Calculated properties

Ta3SnB2 (space group P63/mmc) by r²SCAN -> avg. Bader vol. (Ta) 13.7 Å^3, avg. Bader vol. (Sn) 23.5 Å^3, avg. Bader vol. (B) 12.1 Å^3
Ba4Au9Al13 (space group P-6m2) by r²SCAN -> avg. Bader vol. (Ba) 24.9 Å^3, avg. Bader vol. (Au) 33.7 Å^3, avg. Bader vol. (Al) 10.9 Å^3
LiAlP4O12 (space group Pbcn) by r²SCAN -> avg. Bader vol. (Li) 3.3 Å^3, avg. Bader vol. (Al) 3.1 Å^3, avg. Bader vol. (P) 2.8 Å^3, avg. Bader vol. (O) 16.9 Å^3
LiMgAl3H12 (space group P21/c) by r²SCAN -> avg. Bader vol. (Li) 3.7 Å^3, avg. Bader vol. (Mg) 5.9 Å^3, avg. Bader vol. (Al) 6.0 Å^3, avg. Bader vol. (H) 14.9 Å^3